Simulation summary

The (201) surface of Ni3O4 (Cmmm) (ending in O over Ni3O2, from the bulk band edges) was studied in DFT-HSE06, where its VBM depth below vacuum equals 6.80 eV.

Within DFT-r2SCAN, a (111̄)-oriented surface of α-SrSiO₃ (C2/c) (top layer a half layer of O, then SiO, a half layer of O and Sr, from the bulk band edges) is found to have a VBM depth below vacuum of 7.13 eV.

Within DFT-HSE06, the (001) surface of Ba2Si5N8 (Pmn21) (ending in Si over BaN2, from the bulk band edges) is found to have a VBM depth below vacuum of 3.30 eV.

A (101̄)-oriented surface of monoclinic LiSrBO₃ (P2₁/c) (top layer LiO, then O, from the bulk band edges) was studied in DFT-HSE06, where its VBM depth below vacuum equals 6.00 eV.

The (110) surface of ZnV2O6 (Pbcn) (ending in O over O and V, from the bulk band edges) was studied in DFT-r2SCAN, where its VBM depth below vacuum equals 8.79 eV.

Within DFT-HSE06, a (112̄0)-oriented surface of rhombohedral Bi₆IrO₁₂ (R3̄) (top layer Bi, then O and BiO, from the bulk band edges) is found to have a VBM depth below vacuum of 5.17 eV.

Within DFT-HSE06, a (110)-oriented surface of orthorhombic BiNbO₄ (Cmc2₁) (top layer O, then Bi, O and O, from the bulk band edges) is found to have a VBM depth below vacuum of 7.15 eV.

A (111)-oriented surface of half-Heusler TiNiSn (F4̄3m) (top layer Ti, then Ni, from the bulk band edges) was studied in DFT-HSE06, where its VBM depth below vacuum equals 3.99 eV.

A (104̄)-oriented surface of monoclinic Mn₃(AsO₄)₂ (P2₁/c) (top layer a half layer of O, then a half layer of O and O, from the bulk band edges) was studied in r²SCAN+U, where its VBM depth below vacuum equals 6.75 eV.

The (100) surface of BaY4Si5O17 (P21/m) (ending in 2 O over Y2O7, from the bulk band edges) was studied in DFT-r2SCAN, where its VBM depth below vacuum equals 6.85 eV.

Within r²SCAN+rVV10, a (112̄0)-oriented surface of rhombohedral ordered In₀.₅Al₀.₅Sb (R3m) (top layer InAlSb₂, then InAlSb₂, from the bulk band edges) is found to have a VBM depth below vacuum of 4.76 eV.

Within DFT-HSE06, a (103)-oriented surface of monoclinic GeSb₄S₇ (P2₁/m) (top layer S, then S, a half layer of Ge₂S₂, Sb, Sb, S, Sb and S, from the bulk band edges) is found to have a VBM depth below vacuum of 5.82 eV.